Computed values

We ran r2SCAN+D3(BJ)-ATM on ordered In$_{0.25}$Ga$_{0.5}$Al$_{0.25}$Sb (C2) and found that its calculated widest gap in the density of states around E$_{F}$ is 0.417 eV and its calculated energy gap between occupied and unoccupied states is 0.417 eV.